DFT results

rutile-type silica / PBEsol (remark: doubtful: it includes the strain energy of another functional's geometry) / total-energy difference E − E_P1: 27.51 meV/atom